First-principles data

Within VASP (PBE, rigid bands), F|Si3|H with 12.5×10¹² electrons per cm² is found to have a Stark shift of the band gap of 29 meV and a capacitance-equivalent thickness t_CET of 1.85 nm. Within r2SCAN, the (103) surface of HfMoGe (Pnma) is found to have an E_surf of 2.39 J m⁻². O5 Se1 Y2 (P2_1/m, no. 11) was studied in G₀W₀@r2SCAN, where its theoretical G₀W₀ gap equals 6.34 eV. BaPd5 (P6/mmm) was studied in PBE, where its density equals 9.35 g/cm^3, its ΔE vs. competing phases equals -44 meV per atom, its E_coh equals 3.76 eV atom⁻¹ and its electronic DOS g(E_F) equals 1.00 per eV per atom. Measurements on it find a density of 9.66 g/cm³ (CaCu5 type, X-ray density, X-ray powder diffraction).